Computed values

With r2SCAN, we obtain for monoclinic Ni2Rh2Zn (#12) a small-sphere absorption in water over the 400–700 nm range of 12 μm²/μm³ and a small-sphere absorption in water over the 700–1350 nm range of 2.8 μm²/μm³.
With r2SCAN, we obtain for orthorhombic Ca2CoIr2 (#71) a nearest-neighbour spacing d(Ir–Ir) of 2.47 angstrom, a minimum Co–Ir interatomic distance of 2.51 angstrom and a minimum Ca–Ir interatomic distance of 3.05 angstrom.
With r2SCAN, we obtain for rhombohedral GeNi3Zn3 (#166) a L* of 80, an a* coordinate in CIELAB color space of -5, a CIE 1976 b* coordinate of 19 and a CIELAB chroma C* of 19.
With r2SCAN+rVV10 shifted to the HSE06 gap, we obtain for K4CuAgAs2 (C2/m) a theoretical absorption onset relative to the band gap of 0.38 eV, a direct optical absorption onset E_onset at 10 μm⁻¹ of 2.48 eV, a 589 nm absorption coefficient due to k-conserving transitions of 0.36 per μm and a theoretical maximum power conversion efficiency of a 0.5 μm thick solar cell from direct absorption of 15.9 %.
Calculations on tetragonal As4La2Rh3Zn (#115) with r2SCAN yield an average interband ε₂ between 800 and 2500 nm of 24.
With r2SCAN, we obtain for cubic Ag3F12Mg4 (#204) a principal component of the electric field gradient at the fluorine site of -4.54 ×10²¹ V/m² and an asymmetry parameter of the electric field gradient at F of 0.05.
Calculations on NiMnVS4 (Imma) with r2SCAN yield a plasma frequency of 1.23 eV, a root-mean-square Fermi velocity of 1.96 ×10⁵ m/s, a ρλ of 69.1 ×10⁻¹⁶ Ω m², a minimum plasma frequency of 1.03 eV, a largest intraband plasma frequency of 1.33 eV and a ρλ product along the best axis of 59.5 ×10⁻¹⁶ Ω m².
With r2SCAN+U, we obtain for LiCaCeCl6 (P-31c) an average QTAIM atomic volume of Li of 3.8 Å^3, an average QTAIM atomic volume of Ca of 13.6 Å^3, an average QTAIM atomic volume of Ce of 20.1 Å^3 and an average QTAIM atomic volume of Cl of 33.6 Å^3.